At the r2SCAN level, a C vacancy near the interface of SiO2 on 4H-SiC(1-100) (5.6 Å inside the 4H-SiC as measured from interface 1, site with 4 bonds to Si) (remark: one site in one model; shallow levels aren't counted) shows a trap charge state in equilibrium with EF at Ev of 4H-SiC of 2 e and an equilibrium charge state at EF = EC in 4H-SiC of -4 e.